One N2 molecule in amorphous phase of GeSe2 (transition state at a single cell's bottleneck: centre to nearest atom of the empty glass 2.4 Å, shortest guest–glass separation N···Se 2.90 Å) was studied in r2SCAN+rVV10 (remark: a learned potential made the glass; the top is approximate, as no saddle converged), where its molecular Bader charge equals -0.10 e, its length of the intramolecular bond (r_intra) equals 1.115 Å, its largest shift in position of a host atom equals 1.17 Å and its ΔE_strain of the amorphous host equals 0.65 eV.

One H2 molecule in amorphous Y2O3 (at one cell's lowest site, centred 1.55 Å from the nearest atom of the undisturbed glass, closest contact H to O 2.40 Å, at rest) was studied in r2SCAN+rVV10 (remark: a learned potential made the glass; bonds of the glass change; for the intact gas, which may also react with the glass), where its molecular Bader charge equals -0.05 e, its length of the intramolecular bond (r_intra) equals 0.763 Å, its largest shift in position of a host atom equals 1.91 Å, its ΔE_strain of the amorphous host equals 0.29 eV and its residual deformation energy of the host after guest removal equals 0.26 eV.

Within r2SCAN+rVV10, one H2O molecule in amorphous phase of MgSiO3 (at one cell's bottleneck, in a ring of 1 Mg, 4 Si and 5 O atoms, centred 1.8 Å from the nearest atom of the undisturbed glass, closest contact H to O 1.57 Å, at the transition state) (remark: a learned potential made the glass; bonds of the glass change; for the intact gas, which may also react with the glass; a lower path may be missing) is found to have a molecular Bader charge of -0.04 e, a max. bond length (molecule) of 0.984 Å, a largest shift in position of a host atom of 1.39 Å, a ΔE_strain of the amorphous host of 1.49 eV and a residual deformation energy of the host after guest removal of 0.16 eV.

Within r2SCAN+rVV10, one triplet O2 molecule in amorphous phase of Al3O3N (lowest-energy interstitial site of one cell, centre 2.43 Å from the nearest pristine host atom, shortest nonbonded contact O···O 2.54 Å, static configuration) (remark: a learned potential made the glass; bonds of the glass change; the search can miss sites where the gas takes an electron or reacts) is found to have a molecular Bader charge of -0.11 e, an integrated spin density on the molecule divided by the free-molecule value of 0.96, a length of the intramolecular bond (r_intra) of 1.231 Å, a largest shift in position of a host atom of 0.79 Å, a ΔE_strain of the amorphous host of 0.41 eV and a residual deformation energy of the host after guest removal of 0.23 eV.

Within r2SCAN+rVV10, one NO molecule in amorphous SiO2 with one OH group to six Si (modelled as Si36O75H6) (at one cell's lowest site, centred 3.19 Å from the nearest atom of the undisturbed glass, closest contact N to O 2.99 Å, at rest) (remark: the glass is a bond-switching model; the search can miss sites where the gas takes an electron or reacts) is found to have a molecular Bader charge of -0.01 e, an integrated spin density on the molecule divided by the free-molecule value of 0.99, a length of the intramolecular bond (r_intra) of 1.165 Å, a largest shift in position of a host atom of 0.05 Å and a ΔE_strain of the amorphous host of 0.00 eV.